DFT results

PBE predicts that trigonal RhCo2Ni (P3m1) has a theoretical band gap of 0.00 eV.
PBE gives cubic ordered Sn0.5Ge0.5Te (Fd-3m) a theoretical band gap of 0.22 eV.
r2SCAN predicts that monoclinic ordered Zr0.5Ti0.5N (Cm) has a theoretical band gap of 0.00 eV.
r2SCAN gives Ca2Mg2HfScGe4 (Amm2) a theoretical band gap of 0.00 eV.
PBEsol predicts that YBCO (YBa2Cu3O7) (-4.5% biaxial strain in the (010) plane, other dimensions held) has a theoretical band gap of 0.00 eV.
PBEsol predicts that orthorhombic Fe2CoPdNi4 (Pmmm) has a theoretical band gap of 0.00 eV.
r2SCAN gives MgCdZrGeO6 (R3) a theoretical band gap of 3.74 eV.
vdW-DF-C09 gives trigonal Ge2Mo3C3Sn2 (P3m1) a theoretical band gap of 0.00 eV.